InZnV4N2 (P-6m2) by LDA -> formation energy -0.87 eV/atom
TlPtF6 (C2/m) by r2SCAN (remark: doubtful: it includes the strain energy of another functional's geometry) -> formation energy -1.68 eV/atom